Pb3Sn2S4Se (R3m), -1.6% (0001) biaxial strain
functional: r2SCAN
computed band gap: 0.00 eV

AuMgBi (P3m1)
functional: WC
density of states within about 0.2 eV of the Fermi level: 0.380 states/eV per atom
mean Fermi velocity: 8.332 10⁵ m/s

KNaZn2P2 (P4mm)
functional: r2SCAN
electron effective mass: 0.25 m_e

Zr4Te3Se (I4mm)
functional: r2SCAN
formation energy: -1.09 eV/atom